{"formula": "HfTi3C2As2", "sg": "P3m1", "xc": "r2SCAN+SOC", "near-Fermi-level density of states (DOS, window half-width ≈ 0.2 eV) [states/eV per atom]": 0.628}
{"formula": "CoNi2Au3Sn6", "sg": "C2/m, #12", "xc": "DFT-r2SCAN", "shortest interatomic distance d_min [Å]": 2.599}
{"formula": "Cu2ZnSnS4", "sg": "I-4, #82", "case": "tantalum-for-zinc substitution (Ta_Zn), 1 in 5", "xc": "DFT-HSE06", "computed maximum bandgap in the neighbourhood of the Fermi energy [eV]": 0.738, "computed E_gap (HOMO-LUMO) [eV]": 0.000}
{"formula": "Ir3Rh3Pt (0001) surface", "sg": "R-3, #148", "case": "8.8 Å film", "xc": "DFT-r2SCAN", "work function φ [eV]": 5.38}